First-principles data

According to r²SCAN, lanthanum at the hafnium position in hafnium nitride [Fm-3m] has a Bader charge on La of 1.34 e, a μ(La) of 0 Bohr magnetons, a V_rel of 11.2 Å³ and a nearest La–N separation of 2.44 Å.